[HSE06 ΔSCF on r²SCAN+rVV10 geometries] clean m-HfO₂(001), surface Hf atom (bonded to 6 O; 0.8 Å below the adsorbate-free surface's top heavy atom) beside intact adsorbed H2O2, surface coverage 0.95 nm⁻² (remark: its lab check passed, but had no case like this; the surface is metastable, as it has a lower form; at best metastable, as a reacted form is lower; a bond of the surface opens; less sure for a transition metal in a compound): XPS chemical shift of Hf 4f7/2 from the substrate component = -0.09 eV